Computed values

Crystal	Symmetry	Case	Method	Remark	Peak τ-scaled power factor σS²/τ at 300 K [×10¹⁰ W/(m K² s)]	Peak τ-scaled power factor σS²/τ at 600 K [×10¹⁰ W/(m K² s)]	Peak τ-scaled power factor σS²/τ at 900 K [×10¹⁰ W/(m K² s)]
orthorhombic Ag3 S2 Se2 Ta1	Cmm2, no. 35	holes	HSE06 + spin-orbit coupling	-	14	38	56
Ba3ZnON2	P4/mmm	electrons	r²SCAN + spin-orbit coupling	The undoped crystal's own electrons and holes change the coefficient by 10 μV/K or more up to 10¹⁸ per cm³ at 600 K and up to 10¹⁹ at 900 K, and the second set's often at heavier doping and lower temperature too. Those values hang on the gap, and on giving electrons and holes the same relaxation time. r2SCAN usually makes a gap too narrow. HSE06 gives these bands a gap of 1.21 eV	8.2	24	48